Task: estimate the a collision-limit estimate on CCSD(T)//PBE0-D3(BJ) result for the gas-phase reaction GeH3(SiH3) → GeH3 + SiH3 (remark: not checked against measurements).
Answer: log₁₀ of the upper-bound high-pressure-limit rate coefficient in s⁻¹ at 200 °C -15.7, log₁₀ of the upper-bound high-pressure-limit rate coefficient in s⁻¹ at 300 °C -9.9 and log₁₀ of the upper-bound high-pressure-limit rate coefficient in s⁻¹ at 400 °C -5.8

Q: What does a collision-limit estimate on r²SCAN-D4//PBE0-D3(BJ) give for the gas-phase reaction [BH2(NEtMe)]2 → 2 BH2(NEtMe) (remark: not checked against measurements)?
A: The log₁₀ of the upper-bound high-pressure-limit rate coefficient in s⁻¹ at 200 °C is 12.6.